Simulation summary

* CuPdSrSbAs [P4/nmm, #129]: r2SCAN mean Bader basin volume V_Bader of Sr 18.9 Å3, mean Bader basin volume V_Bader of Pd 20.4 Å3, mean Bader basin volume V_Bader of Cu 16.8 Å3, mean Bader basin volume V_Bader of Sb 30.0 Å3, mean Bader basin volume V_Bader of As 20.5 Å3
* Sc5Co4In [P4/mmm]: r2SCAN mean Bader basin volume V_Bader of Sc 11.3 Å3, mean Bader basin volume V_Bader of Co 21.2 Å3, mean Bader basin volume V_Bader of In 28.8 Å3
* barium cadmium tantalate [P-3m1, #164]: r2SCAN mean Bader basin volume V_Bader of Ba 22.4 Å3, mean Bader basin volume V_Bader of Cd 13.1 Å3, mean Bader basin volume V_Bader of Ta 9.0 Å3, mean Bader basin volume V_Bader of O 13.3 Å3
* CaMoO3 [P-1]: r2SCAN+U mean Bader basin volume V_Bader of Ca 11.5 Å3, mean Bader basin volume V_Bader of Mo 10.5 Å3, mean Bader basin volume V_Bader of O 12.7 Å3